Calculated properties

zinc-blende GaP (F-43m), Ru on Ga's site, charge +1, atom: P with 1 Ru at 2.27 Å and 3 Ga at 2.41 Å, 2.3 Å from the defect by r2SCAN meta-GGA → net Bader charge on P in the ground state -0.57 e, defect-induced change in the Bader charge on phosphorus 0.23 e
pristine InP(110), surface P atom (bonded to 3 In, and to Ti of the adsorbate; 0.3 Å below the adsorbate-free surface's top heavy atom) beside the adsorbed product of the step TiCl4 → TiCl3* + Cl*, coverage 0.68 per nm² by r2SCAN on r2SCAN+rVV10 geometries (remark: the product may have lower forms) → P Bader charge (ground state) -1.00 e, QTAIM charge of P in the presence of the core hole, including the hole's charge -0.98 e
hafnium orthosilicate (No. 141), La at the Hf position complexed with P at the Si position, charge -2, atom: P with 3 O at 1.57 Å and 1 Si at 2.30 Å, part of the defect by r2SCAN meta-GGA → net Bader charge on P in the ground state 2.30 e